Simulation summary

Calculations on PtNi5Al6 in Pmmm with MS-B86bl yield a density of states within about 0.4 eV of the Fermi energy of 0.420 states/eV per atom.